Simulation summary

With DFT-r2SCAN, we obtain for CsGeBiI6 (P-31m) a heat of formation of -0.83 eV per atom. Calculations on BAl6P2As5 (Imm2) (+0.5% biaxial strain in the (001) plane) with DFT-PBEsol yield a harmonic average of the effective mass of holes over crystal directions of 0.280 m_e, a strain-induced change in total energy of 0.393 meV per atom and a mean biaxial stress (tension positive) of 0.614 GPa.